formula & symmetry & case & theory & remark & result \\
\hline
TiN(221) slab & Fm$\bar{3}$m, No. 225 & unreconstructed, vicinal to Ti-ended (111), second lowest-energy edge termination in PBEsol at midway chemical potentials, whose least coordinated atom is Ti with 2 neighbours, with 0.33 fewer N atoms per period than the crystal and its terraces would have & r²SCAN+rVV10 on rescaled PBEsol geometries & not checked against measurements; run without spin, though a magnetic state lies lower & surface energy σ (chemical potentials midway between the pure elements' limits) 4.67 J/m² \\
reaction ZrCp2Cl* + AlH3Cl* → ZrHCp2Cl* + AlH2Cl* on Al-terminated D023-ZrAl3(110) & - & - & harmonic transition-state theory on RPBE//rev-vdW-DF2 & the path may rise further; the barrier may be far too high, as the path may not begin at the reactant's lowest pose; only an estimate, as no saddle converged; further bonds break past the saddle & common logarithm of the rate constant of the forward reaction in s⁻¹ per site, at 200 °C and unit coverages 2.3; common logarithm of the rate constant of the forward reaction in s⁻¹ per site, at 300 °C and unit coverages 4.2; common logarithm of the rate constant of the forward reaction in s⁻¹ per site, at 400 °C and unit coverages 5.6; common logarithm of the rate constant of the back reaction in s⁻¹ per site, at 300 °C and unit coverages -1.0 \\
α-cristobalite SiO$_{2}$(101) slab with single (Q3) silanols at a coverage of 4.9 nm⁻² & - & Cl atom (in C6H18BiClSbSi2; bonded to Bi; accepting an H bond from O) of the adsorbed product of the step O-BiCl2* + Sb(SiMe3)3 → O-BiCl(Sb(SiMe3)2)* + SiMe3Cl (earlier: BiCl3 binds at O-H and loses Cl as HCl), coverage 0.61 per nm² & r²SCAN+rVV10 & the product may have lower forms & d(Cl–Bi) 2.56 angstrom; H···A contact length of the accepted hydrogen bond (D = O) 2.59 angstrom; height z (z = 0 at the top heavy atom of the adsorbate-free surface) 2.3 angstrom \\
6-fold site of α-AlF$_{3}$(01$\bar{1}$2) & - & reaction Al(HCOO)3* → Al vacancy + Al(HCOO)3(g) at a top Al atom (originally bonded to 6 F), 1.92 nm² cell & HSE06-D3(BJ)//r²SCAN+rVV10 & not checked against measurements; a state may be metastable & E$_{des}$(etch product) 6.07 eV \\